DFT results

When nitrosonium hexafluoroarsenate ((NO)(AsF₆)) in #1 is calculated with r2SCAN+rVV10, the density is 3.34 g/cm³, the energy above competing phases is -76 meV/atom and the cohesive energy is 3.59 eV/atom.